Relaxed structures from a DFT study of gaseous Zr(OMe)3(OSiMe3); name: trimethoxo(trimethylsiloxo)zirconium

They can include metastable forms and fragments. An ion may have rearranged or come apart. Learned potentials proposed many of the starting structures.

The neutral form of Zr(OMe)3(OSiMe3) (6 C, 18 H, 4 O, 1 Si and 1 Zr atoms, singlet), relaxed in ωB97X-D3(BJ):
30
pbc="F F F"
Zr 0.246 -0.135 -1.334
C -0.729 2.59 -2.968
O -0.321 1.453 -2.271
H -1.528 2.342 -3.69
H 0.115 3.031 -3.527
H -1.119 3.355 -2.273
C 3.495 -0.644 -1.811
O 2.132 -0.43 -1.607
H 3.671 -1.623 -2.291
H 3.922 0.141 -2.462
H 4.04 -0.628 -0.851
C -1.465 -2.77 -2.419
O -0.758 -1.662 -1.951
H -0.775 -3.531 -2.825
H -2.048 -3.233 -1.603
H -2.166 -2.477 -3.221
C -1.01 1.987 2.513
Si -0.389 0.256 2.176
C -1.687 -0.995 2.671
C 1.19 -0.052 3.127
O -0.085 0.102 0.572
H -0.26 2.738 2.215
H -1.229 2.132 3.583
H -1.934 2.189 1.947
H -2.621 -0.835 2.109
H -1.341 -2.021 2.465
H -1.921 -0.926 3.746
H 1.028 0.044 4.213
H 1.575 -1.066 2.93
H 1.971 0.669 2.836

The cation of Zr(OMe)3(OSiMe3) (6 C, 18 H, 4 O, 1 Si and 1 Zr atoms, charge +1, doublet), relaxed in ωB97X-D3(BJ):
30
pbc="F F F"
Zr 0.499 -0.431 -1.105
C -1.108 2.191 -2.241
O -0.476 1.191 -1.469
H -1.993 1.78 -2.752
H -0.413 2.592 -2.996
H -1.432 3.021 -1.591
C 3.444 -0.498 -2.601
O 2.225 -0.429 -1.894
H 4.282 -0.584 -1.892
H 3.447 -1.376 -3.267
H 3.581 0.412 -3.207
C -1.156 -3.082 -2.162
O -0.527 -1.957 -1.59
H -0.496 -3.549 -2.91
H -1.383 -3.822 -1.377
H -2.096 -2.782 -2.651
C -0.334 2.192 1.788
Si -0.181 0.037 2.24
C -1.97 -0.4 2.274
C 0.733 0.098 3.834
O 0.634 -0.37 0.951
H 0.714 2.49 1.898
H -1.025 2.471 2.593
H -0.724 2.111 0.766
H -2.466 -0.169 1.32
H -2.046 -1.489 2.441
H -2.499 0.106 3.095
H 0.18 0.663 4.599
H 0.844 -0.941 4.193
H 1.74 0.523 3.712

The anion of Zr(OMe)3(OSiMe3) (6 C, 18 H, 4 O, 1 Si and 1 Zr atoms, charge -1, doublet), relaxed in ωB97X-D3(BJ):
30
pbc="F F F"
Zr -0.356 -0.474 -1.396
C -0.404 2.245 -2.958
O -0.752 0.91 -2.814
H -0.25 2.505 -4.027
H 0.532 2.497 -2.417
H -1.197 2.923 -2.573
C 2.727 0.676 -0.941
O 1.373 0.429 -0.889
H 3.323 -0.262 -0.962
H 3.012 1.26 -1.843
H 3.07 1.259 -0.057
C -1.908 -3.11 -2.68
O -1.533 -1.907 -2.124
H -1.031 -3.742 -2.937
H -2.545 -3.701 -1.988
H -2.49 -2.965 -3.616
C -0.097 1.778 1.886
Si -0.29 -0.093 1.953
C -1.481 -0.486 3.364
C 1.377 -0.837 2.41
O -0.868 -0.696 0.574
H 0.616 2.044 1.09
H 0.268 2.184 2.845
H -1.062 2.259 1.653
H -2.472 -0.044 3.167
H -1.615 -1.577 3.464
H -1.114 -0.094 4.328
H 1.759 -0.427 3.361
H 1.297 -1.932 2.513
H 2.11 -0.624 1.616

The neutral form of Zr(OMe)2(OSiMe3) (5 C, 15 H, 3 O, 1 Si and 1 Zr atoms, doublet), relaxed in ωB97X-D3(BJ):
25
pbc="F F F"
Zr -1.491 0.515 0.417
C -2.933 -0.571 3.213
O -2.316 -0.125 2.041
H -2.35 -1.387 3.676
H -3.018 0.251 3.945
H -3.948 -0.949 3
C -3.058 2.689 -1.555
O -2.389 1.774 -0.738
H -2.419 3.001 -2.4
H -3.98 2.242 -1.966
H -3.338 3.591 -0.982
C 1.975 -2.424 0.013
Si 1.792 -0.634 -0.491
C 1.98 -0.468 -2.343
C 3.074 0.411 0.379
O 0.295 -0.108 -0.057
H 2.968 -2.816 -0.261
H 1.855 -2.54 1.102
H 1.215 -3.051 -0.48
H 1.22 -1.067 -2.871
H 2.973 -0.811 -2.676
H 1.861 0.582 -2.657
H 4.094 0.09 0.115
H 2.97 1.473 0.102
H 2.967 0.335 1.473

The cation of Zr(OMe)2(OSiMe3) (5 C, 15 H, 3 O, 1 Si and 1 Zr atoms, charge +1, singlet), relaxed in ωB97X-D3(BJ):
25
pbc="F F F"
Zr 0.636 -0.166 -0.778
C -0.324 -1.388 -3.686
O 0.034 -0.945 -2.384
H 0.584 -1.547 -4.286
H -0.879 -2.334 -3.605
H -0.96 -0.632 -4.169
C 3.884 0.356 -0.56
O 2.493 0.071 -0.563
H 4.333 0.024 -1.508
H 4.36 -0.177 0.276
H 4.038 1.438 -0.437
C -0.422 -1.106 1.186
Si -1.168 0.733 1.17
C -2.991 0.56 0.965
C -0.594 1.548 2.72
O -0.428 1.341 -0.183
H 0.651 -1.266 1.434
H -0.745 -1.839 0.413
H -0.928 -1.482 2.089
H -3.248 -0.004 0.056
H -3.446 1.56 0.88
H -3.447 0.057 1.832
H -0.924 2.599 2.725
H 0.504 1.541 2.802
H -1.016 1.058 3.612

The anion of Zr(OMe)2(OSiMe3) (5 C, 15 H, 3 O, 1 Si and 1 Zr atoms, charge -1, singlet), relaxed in ωB97X-D3(BJ):
25
pbc="F F F"
Zr -1.384 0.309 0.828
C -3.264 -0.13 3.549
O -2.437 0.032 2.456
H -2.755 -0.682 4.365
H -3.587 0.848 3.962
H -4.178 -0.7 3.285
C -2.462 1.816 -1.939
O -1.973 1.2 -0.804
H -1.725 1.777 -2.767
H -3.39 1.327 -2.297
H -2.696 2.883 -1.75
C 2.106 -2.379 -0.571
Si 1.713 -0.56 -0.294
C 1.318 0.215 -1.96
C 3.263 0.264 0.383
O 0.486 -0.394 0.744
H 2.951 -2.508 -1.268
H 2.366 -2.869 0.382
H 1.227 -2.899 -0.987
H 0.425 -0.258 -2.4
H 2.16 0.107 -2.666
H 1.094 1.288 -1.839
H 4.114 0.151 -0.31
H 3.084 1.34 0.544
H 3.546 -0.178 1.353
